When the aqueous equilibrium [MoO3(OH)]⁻ + C2H6O2 ⇌ [MoO3(C2H5O2)]⁻ + H2O (ligand, in any protonation state: ethylene glycol) is calculated with DLPNO-CCSD(T)/CBS//B3LYP-D4 plus ωB97M-V/SMD solvation with no outer waters (remark: not checked against measurements, and ωB97M-V/SMD's mean absolute error on binding constants is 8.1 log units), the log K value for the reaction at 25 °C is -1.4.

When the gas-phase dissociative ionization e⁻ + SiCl3(dmp) → SiCl2(dmp)⁺ + Cl + 2 e⁻ (dmp: 3-dimethylaminopropyl) is calculated with PBE0-D3(BJ)//ωB97X-D3(BJ) (remark: not checked against measurements), the thermochemical threshold at 0 K is 9.02 eV.

When the gas-phase dissociative ionization e⁻ + TaCl3(OEt) → TaCl2(OEt) + Cl⁺ + 2 e⁻ is calculated with r²SCAN-D4//ωB97X-D3(BJ) (remark: not checked against measurements), the thermochemical threshold at 0 K is 17.45 eV.

When gaseous SiMe2I (name: iododimethylsilicon) is calculated with ωB97M-V//ωB97X-D3(BJ) (remark: not checked against measurements), the vertical ionization energy is 7.52 eV, the adiabatic ionization energy is 6.52 eV, the E(neutral) − E(anion) with both at the neutral equilibrium geometry is 1.04 eV, the AEA is 1.90 eV and the vertical detachment energy (VDE) of the anion is 2.49 eV.

We ran rev-vdW-DF2 on the reaction Al(hfac)I2* → AlI2* + hfac* on Al-terminated θ-CuAl2(001) (hfac: hexafluoroacetylacetonate) (remark: this method missed its lab check; an adsorbate has partly split) and found that its activation barrier relative to the adsorbed reactant is 0.70 eV.

When polar orthorhombic (Pca21) Hf0.5Zr0.5O2 with In on 18.8% of the cation sites and compensating vacancies on 4.69% of the O sites (stress-free, one quasi-random Hf13Zr13In6O61 cell, lowest unconstrained path found for polarization reversal in 32 formula units) is calculated with PBEsol (remark: not checked against measurements; the polar phase is strongly distorted; a more distorted form of the stress-free polar phase is lower; its saddle is one of uniform reversal), the ferroelectric switching barrier is 34.7 meV per formula unit.

When Sc on Hf's site in HfO2 (Pca21) (with the pure elements as reservoirs) is calculated with HSE06 (remark: a hybrid suits this metal reservoir poorly; not checked against measurements), the ΔHf (EF = E_VBM + Eg/2) is 0.58 eV, the stable charge state q at midgap EF is -1 e, the E_form at the VBM (q = +1) is 1.62 eV and the E_form at the VBM (q = -1) is 3.62 eV.

We ran ωB97X-D3(BJ) on gaseous ZrEtCl⁻ (doublet, anion of: chloro(ethyl)zirconium) and found that its Zr Hirshfeld charge is -0.21 e, its Hirshfeld fragment charge of C2H5 is -0.41 e, its Cl Hirshfeld charge is -0.38 e, its Hirshfeld Nα − Nβ for the Zr atom is 0.97, its Hirshfeld spin population on the ethyl ligand is 0.02 and its Hirshfeld Nα − Nβ for the Cl atom is 0.01.